PBEsol predicts that a freestanding sheet of BiSbSnTe<sub>4</sub> (two stacked monolayers, same orientation, tellurium above deeper-lying tellurium) (remark: doubtful) has a CBM depth below vacuum of 4.42 eV.

PBE+D3(BJ) gives a freestanding sheet of InSbSe<sub>2</sub>Te (parallel bilayer, Te-on-Se stacking) (remark: doubtful) a CBM depth below vacuum of 5.60 eV.

LDA gives a freestanding sheet of SSeW (remark: doubtful) a CBM depth below vacuum of 4.25 eV.

SCAN gives a freestanding sheet of S<sub>2</sub>W (double layer, interlayer rotation 180°, S–S eclipsed across the interface) a CBM depth below vacuum of 3.95 eV.

LDA gives a sheet of PbCl2 (two layers, turned 180°, Cl over Cl) a CBM depth below vacuum of 4.40 eV.

LDA gives a sheet of WSe2 (two layers, turned 180°, Se over a hollow) a CBM depth below vacuum of 3.93 eV.

HSE06@PBE predicts that a freestanding sheet of SeTeW (two stacked monolayers, same orientation, tellurium over hollow sites) (remark: doubtful) has a CBM depth below vacuum of 4.03 eV.

revTPSS predicts that a freestanding sheet of HfSe<sub>2</sub> (two stacked monolayers, same orientation, selenium above deeper-lying selenium) has a CBM depth below vacuum of 5.10 eV.

RPBE gives a sheet of Zn2PBr (two layers, turned 180°, Br over P) (remark: doubtful) a CBM depth below vacuum of 3.91 eV.

r²SCAN+rVV10 predicts that a freestanding sheet of ordered In<sub>0.5</sub>Ga<sub>0.5</sub>Se<sub>0.5</sub>Te<sub>0.5</sub> (remark: doubtful) has a CBM depth below vacuum of 3.52 eV.

PBE+D3(BJ) predicts that a freestanding sheet of InTe (double layer, interlayer rotation 180°, Te–Te eclipsed across the interface) has a CBM depth below vacuum of 3.92 eV.

HSE06 gives a freestanding sheet of BiGe<sub>2</sub>SbSe<sub>5</sub> (parallel bilayer, Se-on-Sb stacking) (remark: doubtful) a CBM depth below vacuum of 4.63 eV.